First-principles data

ScOF [C2/m] by HSE06 => calculated E_gap 6.5 eV
Ac1 Cr1 S3 [Imma] by HSE06 => calculated E_gap 1.5 eV
C2 Co2 Sm1 [I4/mmm] by r²SCAN (remark: 4f levels left out) => calculated E_gap 0.0 eV
K2 S3 Ti1 [Imm2] by GW (G₀W₀@r2SCAN) => calculated E_gap 3.0 eV
sodium hexafluoroarsenate [I4/m] by r²SCAN => calculated E_gap 6.6 eV
Cl3 I1 Sr1 [R3m] by HSE06 => calculated E_gap 2.7 eV
Ge1 O5 Pb1 Ti1 [C2/c] by r²SCAN => calculated E_gap 2.3 eV
Br4 Cd1 I2 In4 [P4/mnc] by an optimally tuned hybrid with spin-orbit coupling => calculated E_gap 2.2 eV
Cl1 Ge1 I2 Tl1 [Cm] by HSE06 => calculated E_gap 1.0 eV
F9 Hg6 P1 Te4 [I4/m] by HSE06 => calculated E_gap 3.1 eV
As1 Cu1 Sr1 [P6₃/mmc] by HSE06 => calculated E_gap 0.7 eV
BaMg2Sb2 [P-3m1] by HSE06 => calculated E_gap 1.4 eV
lithium gallium hydride [I4₁/amd] by r2SCAN+rVV10 => calculated E_gap 4.2 eV
Bi2 Mg1 Mn2 [P-3m1] by HSE06 => calculated E_gap 0.3 eV
Cs2PbClF3 [I4mm] by HSE06 => calculated E_gap 4.5 eV
As2 Mg2 Sr1 [P-3m1] by HSE06 => calculated E_gap 2.0 eV